Relaxed structures from a DFT study of these cases:
- P on Si's site with added H near the interface of Si3N4 on Si(001)
- P on Si's site near the interface of Si3N4 on Si(001)

They can include metastable forms and reference structures, such as a clean host or a free molecule. Learned potentials proposed many of the starting structures, and made any amorphous part.

A periodic cell (H18N72PSi162, charge +1), relaxed in HSE06:
253
Lattice="11.5491 0 0 0 11.5491 0 0.5542 0.4135 28.1478" pbc="T T T"
Si 6.558 8.942 0.023
N 6.874 3.529 0.055
N 11.419 5.006 0.118
N 6.552 10.629 0.123
H 0.086 5.986 0.245
N 4.048 3.943 0.473
N 4.156 0.221 0.574
Si 9.71 0.454 0.793
Si 9.926 4.55 0.977
Si 9.716 8.474 0.957
Si 2.493 3.459 1.143
Si 5.645 3.8 1.224
Si 2.55 11.518 1.231
Si 2.824 7.718 1.344
Si 5.642 11.405 1.407
Si 5.216 7.832 1.552
Si 9.961 2.363 2.213
Si 2.131 5.656 2.345
Si 9.773 6.391 2.368
Si 5.887 5.813 2.523
Si 9.633 10.206 2.48
Si 5.988 1.905 2.585
Si 2.17 9.637 2.578
Si 2.27 1.802 2.703
Si 5.717 9.675 2.933
Si 8.038 2.154 3.729
Si 0.186 6.051 3.693
Si 0.2 2.15 3.779
Si 7.884 6.055 3.778
Si 0.101 9.881 3.759
Si 3.961 5.776 3.896
Si 7.829 9.847 3.951
Si 4.139 1.923 4.065
Si 3.84 9.737 4.222
Si 0.18 4.108 5.103
Si 7.927 4.077 5.113
Si 0.17 7.925 5.13
Si 0.164 0.224 5.181
Si 7.894 0.259 5.234
Si 4.048 3.926 5.301
Si 3.946 7.71 5.328
Si 7.858 7.896 5.251
Si 4 0.111 5.509
Si 9.826 4.058 6.508
Si 9.826 0.189 6.605
Si 2.061 4.032 6.553
Si 6.021 4.031 6.558
Si 2.003 7.842 6.62
Si 5.931 7.837 6.601
Si 9.829 7.851 6.558
Si 1.993 0.214 6.694
Si 6.012 0.188 6.69
Si 9.803 2.158 7.916
Si 9.804 5.941 7.934
Si 2.044 2.164 7.986
Si 5.977 2.15 7.979
Si 2.06 5.926 7.957
Si 5.967 5.929 7.958
Si 2.056 9.774 7.982
Si 5.972 9.755 7.967
Si 9.81 9.769 7.959
Si 4.01 2.16 9.295
Si 7.905 2.155 9.318
Si 11.684 2.154 9.331
Si 7.883 5.945 9.313
Si 11.71 5.931 9.316
Si 4.011 5.954 9.285
Si 4.019 9.774 9.325
Si 7.882 9.738 9.362
P 11.714 9.751 9.35
Si 4.022 0.193 10.595
Si 7.881 0.191 10.603
Si 11.709 0.168 10.624
Si 3.999 4.072 10.683
Si 7.877 4.067 10.718
Si 4.02 7.84 10.7
Si 7.862 7.811 10.743
Si 11.725 7.822 10.735
Si 11.714 4.064 10.752
Si 5.947 0.223 11.931
Si 2.11 0.187 11.951
Si 5.913 4.086 12.046
Si 9.785 11.654 11.963
Si 2.112 4.079 12.096
Si 9.793 4.073 12.091
Si 2.126 7.846 12.117
Si 5.915 7.827 12.111
Si 9.787 7.8 12.103
Si 2.135 2.098 13.344
Si 5.882 2.127 13.315
Si 9.818 2.056 13.257
Si 2.071 9.857 13.341
Si 5.976 9.87 13.282
Si 9.793 9.759 13.367
Si 2.13 5.931 13.595
Si 5.88 5.91 13.565
Si 9.811 5.92 13.588
Si 7.86 2.015 14.521
Si 11.727 2.021 14.595
Si 4.047 10.021 14.576
Si 7.858 9.738 14.687
Si 11.705 9.778 14.722
Si 4.021 2.185 14.785
Si 7.815 5.849 14.918
Si 11.761 5.927 14.99
Si 4.021 5.924 15.112
Si 7.854 11.724 15.925
Si 4.116 8.218 15.973
Si 11.642 11.727 16.023
Si 4.014 0.279 16.129
Si 7.875 3.736 16.071
Si 11.721 3.79 16.097
Si 7.775 7.867 16.152
Si 11.84 7.98 16.251
Si 3.992 3.799 16.568
H 9.62 9.806 17.115
Si 9.687 0.68 17.285
Si 9.802 3.15 17.284
Si 9.745 8.318 17.311
Si 2.358 8.683 17.4
Si 6.033 11.704 17.389
Si 1.992 11.788 17.402
Si 5.904 8.53 17.464
Si 6.177 3.211 17.645
Si 1.81 3.306 17.735
N 6.085 10.133 18.166
N 2.11 10.248 18.253
N 1.631 1.641 18.474
N 6.283 1.552 18.454
N 2.768 7.432 18.542
N 5.644 7.376 18.731
H 6.377 6.678 18.811
N 9.811 3.993 18.867
N 6.655 4.33 18.937
N 1.341 4.521 18.938
H 11.588 7.193 18.884
H 6.809 10.094 18.891
N 4.021 5.095 19.427
Si 4.174 6.829 19.408
N 11.142 9.886 19.431
Si 9.941 11.15 19.401
Si 1.357 7.333 19.537
Si 9.832 8.715 19.621
Si 8.232 4.065 19.669
Si 11.336 4.243 19.758
Si 1.253 10.149 19.791
Si 0.795 1.366 20.046
N 8.767 10.076 20.124
N 10.685 0.869 20.212
Si 6.423 1.695 20.218
Si 5.374 4.3 20.185
Si 2.476 4.893 20.262
H 10.066 1.643 20.422
N 1.64 8.73 20.544
N 7.831 2.626 20.611
N 5.111 2.706 20.7
N 0.515 2.924 20.655
N 1.747 6.331 20.812
N 1.606 11.536 20.8
H 4.01 10.248 20.884
N 9.307 7.763 20.988
N 8.402 5.05 21.08
H 6.138 8.665 21.055
N 4.157 7.167 21.179
N 10.956 5.061 21.265
N 6.002 0.571 21.506
Si 2.581 7.72 21.528
H 6.531 5.786 21.596
Si 8.363 9.22 21.602
N 5.787 5.105 21.656
Si 9.604 6.15 21.684
N 6.638 9.235 21.733
N 3.1 4.376 21.808
N 4.002 10.406 21.891
Si 11.256 3.484 22.042
Si 8.314 3.591 21.99
Si 4.893 1.796 22.157
Si 4.291 5.7 22.207
Si 2.664 11.479 22.229
Si 5.714 10.582 22.293
N 3.179 1.579 22.359
N 9.793 2.768 22.372
H 11.606 8.748 22.49
Si 2.513 3.11 22.832
H 11.026 11.566 22.807
N 11.314 7.956 23.048
N 2.416 8.079 23.113
N 0.83 3.049 23.215
N 8.98 9.542 23.23
N 9.288 6.419 23.416
N 8.011 3.808 23.7
N 5.447 2.029 23.817
Si 9.825 8.084 23.824
N 2.097 10.845 23.799
N 10.893 11.533 23.815
N 8.231 0.945 23.867
Si 9.118 2.413 23.899
N 4.228 5.941 23.913
Si 1.113 7.426 23.937
N 6.065 10.821 24.004
N 1.372 5.787 24.105
H 4.429 7.928 24.25
Si 9.235 11.081 24.183
Si 2.668 9.256 24.308
Si 6.595 0.879 24.446
N 3.087 3.522 24.375
H 0.614 5.273 24.542
Si 8.399 5.324 24.477
Si 2.839 5.196 24.749
N 4.299 8.832 24.692
Si 11.998 2.751 24.838
Si 0.803 11.546 24.77
N 7.047 6.289 24.893
Si 5.497 5.634 25.019
N 10.291 2.524 25.065
Si 4.471 2.787 25.068
N 1.406 8.443 25.319
Si 5.562 9.771 25.285
N 1.3 1.488 25.534
N 10.102 8.401 25.549
N 5.237 4.134 25.791
N 11.955 4.085 25.909
N 8.809 10.834 25.858
N 9.118 4.886 26.014
N 11.893 10.72 26.144
N 6.58 1.002 26.19
Si 10.313 3.726 26.25
N 3.931 1.721 26.314
N 6.987 8.833 26.285
Si 11.663 9.045 26.25
Si 6.773 7.065 26.445
Si 8.823 9.222 26.35
N 2.822 5.33 26.492
N 4.764 10.569 26.532
N 5.197 6.511 26.567
Si 2.314 1.713 26.939
Si 5.044 0.625 27
H 4.033 10.035 26.978
Si 8.001 11.931 27.032
Si 4.448 5.055 27.071
Si 1.428 4.566 27.165
H 10.255 3.247 27.633
Si 8.585 5.082 27.68
N 7.786 6.579 27.701
Si 11.998 11.076 27.819
N 9.027 1.32 27.91
N 2.074 3.176 27.944
N 11.6 9.256 28.02
N 2.034 11.884 27.999
H 7.766 2.976 28.143
H 8.387 7.311 28.067
H 2.994 8.317 28.065
N 8.841 8.994 28.06

A periodic cell (H18N72PSi162, net moment 1 μB), relaxed in HSE06:
253
Lattice="11.5491 0 0 0 11.5491 0 0.5542 0.4135 28.1478" pbc="T T T"
N 6.866 3.534 0.047
Si 6.556 8.944 0.027
N 11.412 5.008 0.109
N 6.547 10.631 0.119
H 0.096 5.981 0.262
N 4.044 3.945 0.469
N 4.153 0.22 0.57
Si 9.706 0.455 0.798
Si 9.923 4.552 0.979
Si 9.714 8.475 0.96
Si 2.489 3.463 1.144
Si 5.641 3.804 1.224
Si 2.546 11.521 1.233
Si 2.821 7.725 1.344
Si 5.639 11.408 1.409
Si 5.213 7.833 1.552
Si 9.958 2.368 2.214
Si 2.129 5.662 2.346
Si 9.772 6.394 2.368
Si 5.886 5.814 2.523
Si 9.631 10.208 2.48
Si 5.982 1.911 2.582
Si 2.166 9.641 2.579
Si 2.264 1.806 2.701
Si 5.715 9.677 2.931
Si 8.031 2.162 3.723
Si 0.185 6.055 3.695
Si 0.196 2.153 3.779
Si 7.882 6.059 3.777
Si 0.099 9.885 3.763
Si 3.96 5.779 3.897
Si 7.826 9.852 3.95
Si 4.133 1.927 4.062
Si 3.839 9.737 4.221
Si 0.18 4.111 5.106
Si 7.927 4.082 5.114
Si 0.169 7.927 5.135
Si 0.159 0.229 5.185
Si 7.888 0.269 5.228
Si 4.046 3.928 5.303
Si 3.943 7.712 5.332
Si 7.857 7.9 5.253
Si 3.994 0.114 5.506
Si 9.827 4.062 6.511
Si 9.815 0.195 6.599
Si 2.061 4.032 6.558
Si 6.02 4.034 6.56
Si 2.001 7.842 6.626
Si 5.929 7.84 6.603
Si 9.826 7.858 6.56
Si 1.989 0.21 6.695
Si 6.007 0.189 6.687
Si 9.806 2.16 7.913
Si 9.807 5.947 7.934
Si 9.802 9.784 7.942
Si 2.047 2.161 7.985
Si 5.976 2.151 7.978
Si 2.059 5.926 7.962
Si 5.967 5.931 7.96
Si 2.051 9.775 7.983
Si 5.968 9.758 7.968
Si 11.688 2.147 9.331
Si 4.012 2.156 9.297
Si 7.908 2.155 9.315
Si 7.885 5.949 9.314
Si 11.71 5.935 9.322
Si 4.011 5.953 9.291
Si 4.012 9.771 9.329
P 11.704 9.751 9.345
Si 7.883 9.74 9.356
Si 4.023 0.189 10.599
Si 7.883 0.189 10.603
Si 11.711 0.163 10.624
Si 4.003 4.067 10.688
Si 7.879 4.067 10.718
Si 11.716 4.063 10.749
Si 4.021 7.838 10.708
Si 7.865 7.816 10.745
Si 11.737 7.821 10.747
Si 5.95 0.22 11.931
Si 2.11 0.181 11.952
Si 5.918 4.084 12.048
Si 9.787 11.654 11.962
Si 2.112 4.077 12.095
Si 9.797 4.072 12.088
Si 2.127 7.836 12.121
Si 5.919 7.822 12.113
Si 9.793 7.798 12.099
Si 2.137 2.095 13.344
Si 5.884 2.125 13.317
Si 9.818 2.055 13.256
Si 2.078 9.849 13.341
Si 5.981 9.866 13.282
Si 9.795 9.757 13.363
Si 2.137 5.93 13.596
Si 5.885 5.907 13.568
Si 9.815 5.921 13.583
Si 7.862 2.012 14.524
Si 11.728 2.02 14.596
Si 4.054 10.017 14.581
Si 7.863 9.734 14.688
Si 11.71 9.777 14.719
Si 4.022 2.182 14.788
Si 7.82 5.845 14.921
Si 11.765 5.926 14.989
Si 4.024 5.916 15.118
Si 7.856 11.72 15.927
Si 4.123 8.211 15.976
Si 11.646 11.724 16.022
Si 4.016 0.276 16.131
Si 7.876 3.736 16.074
Si 11.723 3.79 16.097
Si 7.778 7.864 16.154
Si 11.844 7.979 16.25
Si 3.999 3.797 16.567
H 9.618 9.807 17.134
Si 9.691 0.678 17.284
Si 9.804 3.147 17.283
Si 9.748 8.316 17.309
Si 2.362 8.683 17.397
Si 6.034 11.7 17.389
Si 1.995 11.786 17.401
Si 5.908 8.527 17.466
Si 6.177 3.206 17.641
Si 1.814 3.304 17.732
N 6.083 10.13 18.174
N 2.114 10.246 18.258
N 6.287 1.547 18.458
N 1.632 1.639 18.478
N 2.774 7.435 18.548
N 5.653 7.378 18.743
H 6.378 6.67 18.807
N 9.812 3.99 18.87
N 6.656 4.326 18.939
N 1.343 4.519 18.94
H 11.591 7.192 18.887
H 6.814 10.092 18.891
N 4.024 5.097 19.431
Si 4.179 6.831 19.409
N 11.144 9.883 19.438
Si 9.944 11.148 19.396
Si 1.361 7.334 19.537
Si 9.835 8.712 19.618
Si 8.233 4.063 19.668
Si 11.338 4.241 19.756
Si 1.255 10.148 19.791
Si 0.794 1.364 20.044
N 8.768 10.073 20.122
N 10.686 0.864 20.217
Si 6.423 1.693 20.216
Si 5.377 4.299 20.184
Si 2.477 4.894 20.26
H 10.066 1.642 20.412
N 1.641 8.73 20.549
N 7.831 2.624 20.614
N 5.112 2.705 20.701
N 0.513 2.921 20.655
N 1.748 6.331 20.814
N 1.606 11.534 20.803
H 4.009 10.246 20.884
N 9.309 7.762 20.99
H 6.145 8.674 21.041
N 8.402 5.049 21.08
N 4.158 7.167 21.183
N 10.956 5.06 21.265
N 6.002 0.57 21.507
Si 2.582 7.718 21.529
H 6.53 5.785 21.597
Si 8.366 9.219 21.599
N 5.788 5.102 21.657
Si 9.604 6.149 21.683
N 6.639 9.234 21.731
N 3.099 4.374 21.807
N 4.003 10.405 21.891
Si 11.256 3.483 22.04
Si 8.313 3.591 21.99
Si 4.894 1.796 22.157
Si 4.291 5.698 22.205
Si 2.663 11.478 22.228
Si 5.715 10.581 22.292
N 3.18 1.578 22.36
N 9.792 2.77 22.374
H 11.603 8.736 22.475
Si 2.512 3.109 22.831
H 11.024 11.577 22.807
N 11.314 7.955 23.049
N 2.415 8.079 23.115
N 0.83 3.048 23.214
N 8.98 9.542 23.228
N 9.287 6.418 23.416
N 8.009 3.808 23.7
N 5.446 2.029 23.816
Si 9.823 8.084 23.824
N 2.097 10.845 23.799
N 10.893 11.533 23.815
N 8.23 0.945 23.866
Si 9.117 2.413 23.899
N 4.226 5.941 23.912
Si 1.113 7.427 23.938
N 6.065 10.82 24.002
N 1.371 5.788 24.105
H 4.429 7.928 24.246
Si 9.234 11.08 24.182
Si 2.668 9.256 24.309
Si 6.594 0.879 24.445
N 3.086 3.522 24.373
H 0.614 5.274 24.544
Si 8.397 5.323 24.477
Si 2.839 5.196 24.747
N 4.3 8.831 24.69
Si 11.997 2.751 24.837
Si 0.803 11.546 24.77
N 7.046 6.288 24.891
Si 5.496 5.634 25.018
N 10.29 2.523 25.065
Si 4.47 2.787 25.068
N 1.405 8.444 25.32
Si 5.563 9.77 25.284
N 1.3 1.489 25.532
N 10.1 8.402 25.547
N 5.235 4.134 25.789
N 11.954 4.086 25.906
N 8.807 10.833 25.855
N 9.117 4.885 26.013
N 11.892 10.722 26.143
N 6.578 1.002 26.188
N 3.93 1.721 26.311
Si 10.312 3.726 26.251
N 6.985 8.834 26.28
Si 11.661 9.047 26.252
Si 6.772 7.068 26.442
Si 8.82 9.223 26.35
N 2.82 5.332 26.489
N 4.759 10.57 26.525
N 5.196 6.512 26.563
Si 2.314 1.714 26.938
Si 5.042 0.625 27
H 4.038 10.033 26.982
Si 8 11.932 27.032
Si 4.445 5.056 27.07
Si 1.426 4.567 27.163
H 10.257 3.246 27.633
Si 8.584 5.083 27.681
N 7.788 6.582 27.694
Si 11.994 11.079 27.821
N 9.028 1.32 27.904
N 2.074 3.178 27.938
N 11.596 9.258 28.018
N 2.033 11.885 27.996
H 7.757 2.98 28.139
H 8.384 7.314 28.068
H 2.99 8.323 28.064
N 8.839 8.997 28.058

A periodic cell (H19N72PSi162), relaxed in r2SCAN:
254
Lattice="11.5491 0 0 0 11.5491 0 0.5542 0.4135 28.1478" pbc="T T T"
N 6.863 3.539 0.031
Si 6.564 8.956 0.038
N 11.405 5.033 0.09
N 6.562 10.645 0.122
H 0.11 5.998 0.266
N 4.04 3.944 0.464
N 4.161 0.23 0.571
Si 9.717 0.466 0.793
Si 9.923 4.566 0.973
Si 9.718 8.475 0.968
Si 2.482 3.467 1.141
Si 5.641 3.81 1.215
Si 2.552 11.527 1.234
Si 2.815 7.734 1.323
Si 5.65 11.423 1.409
Si 5.21 7.844 1.542
Si 9.966 2.38 2.212
Si 2.126 5.673 2.34
Si 9.768 6.399 2.371
Si 5.882 5.822 2.512
Si 9.629 10.216 2.478
Si 5.991 1.929 2.577
Si 2.165 9.647 2.572
Si 2.268 1.815 2.702
Si 5.717 9.688 2.927
Si 8.034 2.181 3.723
Si 0.183 6.065 3.694
Si 0.201 2.171 3.78
Si 7.874 6.065 3.773
Si 0.098 9.897 3.759
Si 3.961 5.787 3.891
Si 7.825 9.862 3.951
Si 4.144 1.949 4.055
Si 3.839 9.748 4.217
Si 0.181 4.126 5.113
Si 7.932 4.096 5.12
Si 0.165 7.938 5.129
Si 0.162 0.245 5.177
Si 7.881 0.286 5.22
Si 7.851 7.904 5.244
Si 4.04 3.944 5.306
Si 3.945 7.72 5.324
Si 4.007 0.135 5.489
Si 9.829 4.094 6.525
Si 9.817 7.86 6.549
Si 9.806 0.227 6.58
Si 6.018 4.039 6.557
Si 2.057 4.066 6.572
Si 5.928 7.841 6.602
Si 2.005 7.851 6.612
Si 2.008 0.248 6.67
Si 6.008 0.192 6.69
Si 9.81 2.182 7.917
Si 2.054 9.806 7.93
Si 9.797 9.806 7.898
Si 2.036 2.184 7.987
Si 5.974 2.155 7.979
Si 5.966 5.932 7.961
Si 2.024 5.957 7.99
Si 9.839 5.975 7.965
Si 5.965 9.755 7.975
P 11.699 9.81 9.221
Si 4.006 2.161 9.294
Si 7.906 2.156 9.316
Si 11.684 2.187 9.35
Si 7.889 5.949 9.308
Si 4.004 5.956 9.282
Si 3.997 9.768 9.321
Si 11.711 6.096 9.409
Si 7.894 9.736 9.351
Si 4.018 0.188 10.591
Si 7.884 0.187 10.599
Si 11.707 0.157 10.588
Si 3.995 4.072 10.684
Si 7.881 4.069 10.717
Si 11.714 4.133 10.736
Si 4.02 7.827 10.711
Si 7.867 7.803 10.749
Si 11.73 8.086 10.931
H 11.74 9.475 11.712
Si 5.947 0.212 11.925
Si 9.794 11.62 11.948
Si 2.101 11.702 11.939
Si 5.913 4.081 12.044
Si 2.104 4.062 12.096
Si 9.801 4.054 12.09
Si 5.918 7.829 12.105
Si 9.745 7.736 12.156
Si 2.178 7.774 12.178
Si 9.82 2.026 13.24
Si 2.135 2.07 13.329
Si 5.884 2.118 13.31
Si 2.089 9.822 13.335
Si 5.975 9.865 13.29
Si 9.779 9.725 13.364
Si 2.162 5.883 13.627
Si 5.882 5.905 13.565
Si 9.788 5.874 13.615
Si 7.864 1.997 14.515
Si 11.728 2.001 14.587
Si 4.048 10.02 14.588
Si 7.857 9.73 14.693
Si 11.708 9.755 14.703
Si 4.019 2.174 14.78
Si 7.803 5.824 14.938
Si 11.766 5.907 14.991
Si 4.037 5.905 15.137
Si 7.845 11.71 15.929
Si 4.127 8.211 15.98
Si 11.644 11.703 16.015
Si 4.017 0.274 16.136
Si 7.871 3.715 16.073
Si 11.722 3.772 16.092
Si 7.768 7.852 16.156
Si 11.842 7.965 16.248
Si 4.003 3.786 16.572
H 9.612 9.776 17.134
Si 9.687 0.665 17.282
Si 9.803 3.137 17.279
Si 9.742 8.287 17.309
Si 2.361 8.671 17.398
Si 6.03 11.693 17.396
Si 1.991 11.777 17.4
Si 5.91 8.52 17.474
Si 6.179 3.197 17.642
Si 1.813 3.297 17.73
N 6.077 10.124 18.188
N 2.112 10.238 18.262
N 6.288 1.538 18.464
N 1.627 1.63 18.482
N 2.775 7.428 18.555
H 6.388 6.658 18.811
N 5.665 7.371 18.756
N 9.815 3.987 18.867
N 6.66 4.325 18.937
N 1.347 4.518 18.936
H 11.588 7.174 18.907
H 6.812 10.089 18.905
N 4.027 5.094 19.435
Si 4.185 6.828 19.412
N 11.133 9.885 19.445
Si 9.93 11.15 19.402
Si 1.359 7.327 19.545
Si 9.824 8.708 19.613
Si 8.237 4.059 19.665
Si 11.34 4.242 19.753
Si 1.247 10.142 19.795
Si 0.785 1.36 20.05
N 8.749 10.072 20.121
N 10.671 0.864 20.231
Si 6.427 1.68 20.218
Si 5.381 4.296 20.183
Si 2.48 4.886 20.262
H 10.051 1.647 20.404
N 7.836 2.614 20.613
N 1.636 8.726 20.556
N 5.116 2.701 20.698
N 0.512 2.92 20.655
N 1.753 6.324 20.821
N 1.595 11.529 20.81
H 4.009 10.243 20.873
N 9.303 7.757 20.987
H 6.136 8.662 21.036
N 8.402 5.044 21.079
N 4.163 7.168 21.188
N 10.96 5.063 21.264
N 6.002 0.558 21.507
Si 2.585 7.718 21.534
H 6.527 5.793 21.598
Si 8.355 9.212 21.599
N 5.793 5.098 21.661
Si 9.604 6.146 21.677
N 6.629 9.213 21.738
N 3.101 4.369 21.812
N 3.996 10.391 21.884
Si 11.257 3.484 22.04
Si 8.307 3.586 21.99
Si 4.893 1.793 22.153
Si 4.296 5.698 22.21
Si 2.661 11.469 22.228
Si 5.709 10.568 22.291
N 3.179 1.571 22.362
N 9.793 2.776 22.38
H 11.602 8.763 22.485
Si 2.513 3.103 22.834
H 11.033 11.567 22.797
N 11.316 7.972 23.05
N 2.42 8.076 23.12
N 0.828 3.039 23.215
N 8.972 9.537 23.23
N 9.297 6.413 23.414
N 7.998 3.806 23.703
N 5.448 2.033 23.813
Si 9.825 8.082 23.828
N 2.106 10.837 23.807
N 10.9 11.522 23.808
N 8.229 0.942 23.853
Si 9.112 2.412 23.9
N 4.226 5.944 23.914
Si 1.111 7.429 23.935
N 6.059 10.821 24.001
N 1.363 5.786 24.087
H 4.444 7.922 24.241
Si 9.236 11.079 24.174
Si 2.676 9.246 24.319
Si 6.595 0.88 24.439
N 3.088 3.526 24.374
H 0.6 5.27 24.516
Si 8.396 5.324 24.474
Si 2.831 5.201 24.741
N 4.309 8.821 24.695
Si 11.989 2.743 24.837
Si 0.807 11.539 24.771
N 7.049 6.301 24.883
Si 5.502 5.639 25.016
N 10.282 2.509 25.071
Si 4.474 2.795 25.065
N 1.412 8.431 25.331
Si 5.564 9.77 25.286
N 1.3 1.486 25.531
N 10.103 8.395 25.554
N 5.246 4.138 25.791
N 11.95 4.084 25.899
N 8.818 10.838 25.853
N 9.117 4.884 26.009
N 11.896 10.714 26.145
N 6.584 1.009 26.184
Si 10.31 3.723 26.248
N 3.932 1.731 26.312
N 6.989 8.842 26.281
Si 11.67 9.036 26.262
Si 6.774 7.077 26.44
Si 8.826 9.226 26.352
N 2.818 5.339 26.483
N 4.757 10.579 26.523
N 5.198 6.52 26.567
Si 2.312 1.719 26.936
Si 5.044 0.635 26.997
H 4.04 10.04 26.991
Si 8.009 11.941 27.026
Si 4.446 5.065 27.067
Si 1.42 4.578 27.155
H 10.267 3.263 27.633
Si 8.587 5.088 27.677
N 7.795 6.588 27.688
Si 12.004 11.08 27.822
N 9.039 1.335 27.895
N 2.062 3.185 27.935
H 2.987 8.334 28.041
N 11.608 9.251 28.03
N 2.043 11.887 27.992
H 7.754 2.984 28.124
H 8.389 7.317 28.072
N 8.846 9.005 28.063
